DFT results

crystal & system & theory & remark & Si 2p3/2 XPS chemical shift vs. Si bonded to 3 C and Cl in TMCS vapor with the work function of the adsorbate-free surface added [eV] \\
\hline
Ru(0001) surface with a 1/4 ML p(2×2) oxygen adlayer in hcp hollow sites & Si atom (in C3H9Si; bonded to 3 C, and to O of the surface) of reacted SiMe3Cl (split into C3H9Si (on O) and Cl (on Ru)), adsorption density 0.99 nm⁻² & PBEsol ΔSCF on r2SCAN+rVV10 geometries & not checked against measurements; other products may be lower & -1.21 \\